{"compound": "gaseous Rh(SiH3)(CO)3", "system": "name: tricarbonyl(silyl)rhodium", "method": "PBE0-D3(BJ)//ωB97X-D3(BJ)", "remark": "not checked against measurements", "vertical ionization energy [eV]": 8.59, "adiabatic ionization energy [eV]": 8.21, "vertical electron affinity [eV]": 1.31, "adiabatic electron affinity [eV]": 1.68, "anion vertical detachment energy [eV]": 2.48}
{"compound": "gaseous SiOCl(OH)", "system": "name: chloro(hydroxo)oxosilicon", "method": "ωB97M-V//ωB97X-D3(BJ)", "remark": "not checked against measurements", "vertical ionization energy [eV]": 11.11, "adiabatic ionization energy [eV]": 10.49, "vertical electron affinity [eV]": 0.06, "adiabatic electron affinity [eV]": 1.15, "anion vertical detachment energy [eV]": 2.54}
{"compound": "gaseous Ga(SiH3)2", "system": "name: bis(silyl)gallium", "method": "B2GP-PLYP-D3(BJ)//ωB97X-D3(BJ)", "remark": "not checked against measurements", "vertical ionization energy [eV]": 7.06, "adiabatic ionization energy [eV]": 6.14, "vertical electron affinity [eV]": 1.07, "adiabatic electron affinity [eV]": 1.80, "anion vertical detachment energy [eV]": 2.44}
{"compound": "gaseous InCl2(SMe)", "system": "name: dichloro(methanethiolato)indium", "method": "PBE0-D3(BJ)//ωB97X-D3(BJ)", "remark": "not checked against measurements", "vertical ionization energy [eV]": 9.57, "adiabatic ionization energy [eV]": 9.09, "vertical electron affinity [eV]": 0.74, "adiabatic electron affinity [eV]": 1.98, "anion vertical detachment energy [eV]": 3.11}
{"compound": "gaseous PGMEA", "system": "name: 1-methoxy-2-propyl acetate", "method": "r²SCAN-D4//ωB97X-D3(BJ)", "remark": "this method's mean absolute error is over its lab check's limit", "vertical ionization energy [eV]": 9.00}
{"compound": "gaseous ZnMe(iBu)", "system": "name: isobutyl(methyl)zinc", "method": "ωB97M-V//ωB97X-D3(BJ)", "vertical ionization energy [eV]": 8.91}
{"compound": "gaseous GaH(OH2)", "system": "name: aquahydridogallium", "method": "CCSD(T)//ωB97X-D3(BJ)", "remark": "not checked against measurements", "vertical ionization energy [eV]": 7.75, "adiabatic ionization energy [eV]": 7.41, "adiabatic electron affinity (the anion is in loosely held pieces) [eV]": 0.28, "anion vertical detachment energy (the anion is in loosely held pieces) [eV]": 0.50}
{"compound": "gaseous NiPr", "system": "name: isopropylnitrene", "method": "B2GP-PLYP-D3(BJ)//ωB97X-D3(BJ)", "remark": "not checked against measurements", "vertical ionization energy [eV]": 10.30, "adiabatic ionization energy (the cation is rearranged) [eV]": 6.39, "vertical electron affinity [eV]": 0.07, "anion vertical detachment energy [eV]": 0.29}
{"compound": "gaseous Ni(CO)2(NMe3)", "system": "name: dicarbonyl(trimethylamine)nickel", "method": "ωB97M-V//ωB97X-D3(BJ)", "remark": "not checked against measurements; the double hybrid and the other functionals disagree", "vertical ionization energy [eV]": 6.81, "adiabatic ionization energy [eV]": 6.16}
{"compound": "gaseous AgCp", "system": "name: (cyclopentadienyl)silver", "method": "B2GP-PLYP-D3(BJ)//ωB97X-D3(BJ)", "remark": "not checked against measurements", "vertical ionization energy [eV]": 7.49, "adiabatic ionization energy [eV]": 7.23, "vertical electron affinity [eV]": 1.13, "adiabatic electron affinity [eV]": 1.26, "anion vertical detachment energy [eV]": 1.49}
{"compound": "gaseous Rh(Me-amd)(cod)", "system": "name: (1,5-cyclooctadiene)(N,N'-dimethylacetamidinato)rhodium", "method": "ωB97M-V//ωB97X-D3(BJ)", "remark": "not checked against measurements", "vertical ionization energy [eV]": 6.82, "adiabatic ionization energy [eV]": 6.41}
{"compound": "gaseous TeMe(NHMe)", "system": "name: methyl(methylamido)tellurium", "method": "ωB97M-V//ωB97X-D3(BJ)", "remark": "not checked against measurements", "vertical ionization energy [eV]": 7.98, "adiabatic ionization energy [eV]": 7.36}
{"compound": "gaseous Al(SiH3)Cl", "system": "name: chloro(silyl)aluminium", "method": "B2GP-PLYP-D3(BJ)//ωB97X-D3(BJ)", "remark": "not checked against measurements", "vertical ionization energy [eV]": 7.60, "adiabatic ionization energy [eV]": 6.74, "vertical electron affinity [eV]": 1.30, "adiabatic electron affinity [eV]": 1.77, "anion vertical detachment energy [eV]": 2.14}
{"compound": "gaseous TeBr2", "system": "name: tellurium dibromide", "method": "ωB97M-V//ωB97X-D3(BJ)", "remark": "not checked against measurements", "vertical ionization energy [eV]": 8.63, "adiabatic ionization energy [eV]": 8.58, "vertical electron affinity [eV]": 1.09, "adiabatic electron affinity [eV]": 2.71, "anion vertical detachment energy [eV]": 3.77}
{"compound": "gaseous SeCl(OiPr)", "system": "name: chloro(isopropoxo)selenium", "method": "PBE0-D3(BJ)//ωB97X-D3(BJ)", "remark": "not checked against measurements", "vertical ionization energy [eV]": 8.66, "vertical electron affinity [eV]": 0.16, "adiabatic electron affinity [eV]": 1.71, "anion vertical detachment energy [eV]": 3.31}
{"compound": "gaseous AlCl(NMe3)", "system": "name: chloro(trimethylamine)aluminium", "method": "r²SCAN-D4//ωB97X-D3(BJ)", "remark": "not checked against measurements", "vertical ionization energy [eV]": 7.11, "adiabatic ionization energy [eV]": 6.60}